Computed values

## K₂HTiF₇ in P2₁/m, vanadium at the Ti position, site fraction 1/4
HSE06 hybrid DFT results
calculated maximum gap around the Fermi energy: 3.488 eV
calculated energy gap between occupied and unoccupied states: 3.488 eV
total magnetic moment per cell: 1 μ_B
largest local magnetic moment (spin contribution): 0.831 μ_B

## Ag₄SiSe₄ in Cm, Pb at the Ag position (site 2 of 3), site fraction 1/16
HSE06 hybrid DFT results
calculated maximum gap around the Fermi energy: 1.082 eV
calculated energy gap between occupied and unoccupied states: 0.000 eV

## KLaO₂ in P6₃/mmc
DFT (PBEsol) results
calculated maximum gap around the Fermi energy: 3.767 eV
calculated energy gap between occupied and unoccupied states: 3.767 eV

## brownmillerite-type Ca₂Al₂O₅, As at the O position (site 1 of 3), 5% As doping
DD-RSH-CAM results
remark: doubtful
calculated maximum gap around the Fermi energy: 3.083 eV